Computed values

compound, symmetry, system, observed, functional, remark, result
Hf5NbCN5, P3m1, -, -, PET-OMat-S (machine-learned potential), -, bulk modulus K 255 GPa
Hf2VC3, P21/m, -, -, PET-OMat-S (machine-learned potential), -, E_f -0.75 eV/atom
normal spinel MnGa2O4, -, -, -, hybrid DFT (HSE06), -, magnetization M 0.00 μB per atom
ordered GeS1.25Se0.5Te0.25, Cm, -, -, DFT (PBEsol), -, density of electronic states g(E) within roughly 0.4 eV on either side of the Fermi level 0.290 states/eV per atom
WGeSi, Cm, "-4.5% uniaxial strain along [010], other dimensions held", -, DFT (r2SCAN), -, density of electronic states g(E) within roughly 0.4 eV on either side of the Fermi level 0.172 states/eV per atom; E_strained − E_unstrained 40.28 meV/atom; uniaxial normal stress (compression negative) -20.57 GPa
PtAu, P-6m2, "(0001) in-plane biaxial strain of +2.25%, no out-of-plane cell relaxation", -, EAM (force field), -, E_strained − E_unstrained 20.86 meV/atom; half-trace of the in-plane stress tensor (compression negative) 8.400 GPa
WSiC2, P63mc, "(0001) biaxial strain, ε = -1%", -, DFT (PBE), -, calculated band gap E_g 0.00 eV
Fe3Ni2, C2/m, -, -, SevenNet-0 (machine-learned potential), without LO-TO splitting, ω_max(Γ) 271 cm-1
Ni9Al2Ge, P4/mmm, -, -, SevenNet-l3i5 (machine-learned potential), -, E_f -0.41 eV/atom
ZrTi3O8, Cmmm, -, -, DFT-LDA, doubtful, lowest ω_opt(Γ) (< 0 if imaginary) -62.93 cm-1
Zr4CoAg, I422, -, -, DFT (PBE), -, volume 19.8 Å³/atom
NaLiTa2O6, R3, -, -, SevenNet-l3i5 (machine-learned potential), -, E_f -2.66 eV/atom
CdBe3SSe3, R3m, -, -, PET-OMAD-S (machine-learned potential), -, E_f -0.72 eV/atom
Hf3Si3N8, R3, -, -, PET-OMat-S (machine-learned potential), -, C44 85.45 GPa; VRH Poisson's ratio 0.292; isotropic aggregate V_P 6.032 km/s; polycrystalline transverse sound velocity 3.268 km/s; θ_D from elastic constants 476.2 K
Ga2AlP3, I-4m2, "(001) biaxial strain, ε = +1.5%", -, GFN1-xTB (tight binding), -, E_strained − E_unstrained 3.102 meV/atom; half-trace of the in-plane stress tensor (compression negative) 1.496 GPa
ordered In0.5Al0.5N, P3m1, -, "In0.5Al0.5N (alloy, wurtzite, P63mc): optical gap = 2.56 eV (film, sputtered on sapphire, degenerate n-type 10^20-10^21 cm-3, Burstein-Moss shifted)", HSEsol, -, calculated band gap E_g 1.93 eV
PtSn2, Fm-3m, constrained to the PtAl2 lattice, -, DFT (PBE), -, lowest ω_opt(Γ) (< 0 if imaginary) 225.3 cm-1
vysotskite (PdS), P42/m, -, -, MACE-MPA-0 (machine-learned potential), -, bulk modulus K 114 GPa
RbGdW2O8, C2/c, -, -, PBE+U, -, magnetization M 0.58 μB per atom
Re2Cr, P-3m1, "(10-10) biaxial strain, ε = -2.4%", -, DFT (PBEsol), -, volume 13.4 Å³/atom
SnCdSSe, -, "nanosheet, +0.8% equibiaxial in-plane strain", -, DFT-LDA, doubtful, electron affinity 4.03 eV
SnGe6Pb, P3m1, -, -, DFT-LDA, -, ρ 6.196 g/cm^3; average nearest-neighbor distance ⟨d_NN⟩ 2.508 Å; a-axis lattice constant 4.143 Å; c lattice constant 13.73 Å; mean bond length between the Pb site and its 4 nearest neighbours 2.635 Å
CoCuAl2, Pmc21, -, -, DFT (PBEsol), -, E_f -0.34 eV/atom
Ga2CO, R-3m, -, -, DFT (PBE), -, volume 10.7 Å³/atom